Compound	Case	Functional	Remark	Shortest N_ads–Ru_surf bond distance [Å]	Largest change in F-N bond length on adsorption [Å]
NF3 adsorbed on the clean Ru(0001) surface	coverage 0.99 × 10¹⁴ cm⁻², molecular state	r2SCAN+rVV10	at best metastable, as a reacted form is lower in r2SCAN+rVV10	2.04	0.032